Calculations on Sn replacing In near the interface of an amorphous Al2O3 layer on amorphous In3GaZn2O8 (distance from interface 1 into the amorphous In3GaZn2O8: 6.6 Å) with TASK (remark: one site in one model; shallow levels aren't counted) yield a stable charge across the gap of amorphous In3GaZn2O8 of 1 e.